| crystal | space group | system | theory | remark | result |
|---|---|---|---|---|---|
| CoHf₆Se₂ | P31m, no. 157 | Te substituting for Se (Te_Se), 1 in every 6 substituted | r²SCAN | - | DOS within ~0.4 eV of EF 0.549 states/eV per atom |
| YNbN2O | Ima2 | - | GGA-PBEsol | - | isotropic aggregate VS 3.541 km/s; elastic Debye temperature θD 512.8 K |
| Zn₄S₃Te | Cm, no. 8 | neutral O interstitial (Oᵢ), 32-atom host supercell | B3PW91 | - | theoretical width of the largest electronic gap close to EF 2.134 eV; theoretical ε(lowest unoccupied) − ε(highest occupied) 2.134 eV |
| Heusler MgNi2In | Fm-3m | - | DFT-LDA | - | atomic volume 14 Å3/atom |
| Pb₄CaBa | Pnma, no. 62 | - | MS-PBEl | doubtful: it includes the strain energy of another functional's geometry | alloy formation enthalpy from the Pnma parent compounds BaPb₂ and CaPb₂ 21.59 meV/atom |
| Ga₃Mn₂ | P4/m, no. 83 | (100) face, 9.0 Å slab | r²SCAN | - | surface energy per unit area 1.2 J m⁻² |
| GaCo₂Cr | Fm3̄m, no. 225 | Ge substituting for Ga (Ge_Ga), 1 in every 8 substituted | r²SCAN | - | substitution energy -0.2 eV |
| Zr3NbGa2C2 | P3m1 | (11-20) surface, 6.5 Å film | r²SCAN+D3(BJ)+SOC | - | work function 3.0 eV |
| Ni₄CaSi₆ | I4̄2m, no. 121 | - | MACE-MPA-0 (machine-learned potential) | - | frequency of the lowest Γ-point optical mode (negative values denote imaginary frequencies) 87.46 cm^-1 |
| Ir₃Cr | Pm3̄m, no. 221 | (111) face, 4.4 Å slab | mBEEF | - | net spin moment 0.5 μB per atom |
| MgLa2IrO6 | P21/c | (010) surface, 11.2 Å film | HSE | doubtful: it includes the strain energy of another functional's geometry | surface energy per unit area 1.4 J m⁻² |
| Cd₃MgSTe₃ | P3m1, no. 156 | (112̄0) face, 4.5 Å slab | PET-MAD-S 1.6 (machine-learned potential) | - | surface energy per unit area 0.2 J m⁻² |
| Sc₆CN₂ | C2/m, no. 12 | (100) face, 6.9 Å slab | r²SCAN | - | DOS within ~0.2 eV of EF 0.818 states/eV per atom |
| L12 AgPt₃ | Pm3̄m, no. 221 | Fe substituting for Ag (Fe_Ag), 1 in every 8 substituted | mBEEF | - | DOS within ~0.4 eV of EF 0.823 states/eV per atom; spin polarization near EF -5.47 %; total spin moment per cell 4.473 μ_B; largest local magnetic moment (spin contribution) 3.590 μ_B |
| Ni₃Sr | R3̄m, no. 166 | - | SOGGA11 | - | net spin moment 0.2 μB per atom |
| Al₅Ga₃As₈ | Cm, no. 8 | neutral Ga interstitial (Gaᵢ), 64-atom cell, μi = μi(pure element) | HSE | doubtful: it includes the strain energy of another functional's geometry | formation energy E_f 3.5 eV |
| HgCd₅S₃Se₃ | Cm, no. 8 | Zn substituting for Cd (Zn_Cd) (site 1 of 5), 1 in every 15 substituted | HSE | - | substitution energy -0.3 eV |
| SnSb2Te4 | R-3m | Cd substituting for Sb, 1 in 8 | HSE | doubtful: it includes the strain energy of another functional's geometry | substitution energy -0.4 eV |
| Al₃PdRh₂Zr₃ | P31m, no. 157 | Mn substituting for Rh (Mn_Rh), 1 in every 6 substituted | r²SCAN+SOC | - | DOS within ~0.4 eV of EF 0.510 states/eV per atom |
| MoTi₄C₄ | I4/m, no. 87 | - | MACE-MPA-0 (machine-learned potential) | - | Hill shear modulus 160.1 GPa; Young's modulus (Voigt–Reuss–Hill average) 396.1 GPa; C11 469.8 GPa; C12 139.4 GPa; C13 126.3 GPa; C33 543.8 GPa |
| IrWO₆ | Fm3̄m, no. 225 | Mo substituting for W (Mo_W), 1 in every 4 substituted | r²SCAN | doubtful: the cells may be in different spin or electronic states, so their differences needn't come from the stated change | DOS within ~0.4 eV of EF 0.405 states/eV per atom |
| Ni₂Ge | P6₃/mmc, no. 194 | Mo substituting for Ge (Mo_Ge), doped with 8.33% molybdenum | r²SCAN | - | a-axis length 3.999 Å; c-axis length 5.021 Å; average distance from the dopant site to its 11 nearest neighbors 2.518 Å; atomic volume change ΔΩ/Ω0 0.735 % |
| Pd₂La₂Si₃Ge | Amm2, no. 38 | - | GGA-PBEsol | - | E_form -0.9 eV per atom |
| Rh₃Sr₂Sb₄ | Fmmm, no. 69 | - | MACE-MPA-0 (machine-learned potential) | - | frequency of the lowest Γ-point optical mode (negative values denote imaginary frequencies) 41.15 cm^-1 |
| AlWO₄ | Cmmm, no. 65 | (010) face, 13.3 Å slab | HSE | - | theoretical Eg 0.0 eV |
| MoSnS₂Se₂ | P1, no. 1 | P substituting for S (P_S) (site 1 of 4), 1 in every 12 substituted | DFT-LDA | doubtful: it includes the strain energy of another functional's geometry | substitution energy 0.3 eV |
| AuMnLa₂N | P4/mmm, no. 123 | neutral vacant N site (Va_N), 30-atom host supercell | r²SCAN+rVV10 | - | DOS within ~0.4 eV of EF 0.678 states/eV per atom; spin polarization near EF -11.50 %; total spin moment per cell 22.84 μ_B; largest local magnetic moment (spin contribution) 3.771 μ_B |
| Cs2Na3LiAs2 | Pm | neutral Li vacancy, 32-atom cell, from the pure elements | DFT-LDA | doubtful: it includes the strain energy of another functional's geometry | formation energy E_f 1.2 eV |
| PbRu2O6 | P-31m | - | MACE-MPA-0 (machine-learned potential) | without LO-TO splitting | top zone-centre optical mode 526 cm^-1 |
| Pb₃S₂Se | P4/mmm, no. 123 | neutral vacant Pb site (Va_Pb) (next to 6 S), 24-atom cell, μi = μi(pure element) | PET-OMAD-S (machine-learned potential) | - | formation energy E_f 2.3 eV |
| PtK₂ | Fm3̄m, no. 225 | (111) face, 8.6 Å slab | PET-MAD-S 1.6 (machine-learned potential) | - | surface energy per unit area 0.2 J m⁻² |
| Cd₂KRbAs₂ | P3̄m1, no. 164 | (112̄0) face, 9.0 Å slab | r²SCAN | - | electron affinity 2.8 eV |